Compound; Symmetry; System; Method; Surface energy σ [J/m²]
Ta2Se3; P21/m; (010) surface, 5.0 Å film; PET-OMat-S (machine-learned potential); 0.68
Ag2GaAl6; C2/m; (100) slab, 8.5 Å thick film; DFT (r2SCAN); 0.96